DFT results

Compound & Symmetry & Method & net magnetization [Bohr magnetons per atom] \\
\hline
quadruple perovskite YCu₃Fe₄O₁₂ & Im3̄ & r2SCAN+U & 0.0 \\
W3O7(PO4) & P212121 & r2SCAN+U & 0.1 \\
PbGa2PaBr8 & P2/m & r2SCAN+rVV10 & 0.1 \\
In₂NpBr₄F₂ & C2/m & r2SCAN+rVV10 & 0.3 \\
Fe2RhSe4 & C2/m & r2SCAN+rVV10 & 0.0 \\
AmSb & Fm3̄m & r2SCAN+rVV10 & 0.0 \\
Ca3Cu2O4I2 & I4/mmm & r2SCAN+rVV10 & 0.0 \\
VF₄ & Pmna & r2SCAN+U+rVV10 & 0.0 \\
Y2C & P-3m1 & r2SCAN+rVV10 & 0.0 \\
Ba2VSi2O8 & P4bm & r2SCAN+U & 0.0 \\
Fe₂BeSi & I4/mmm & r2SCAN & 0.0 \\
In₂IrO₆ & P4₂/mnm & r2SCAN & 0.0 \\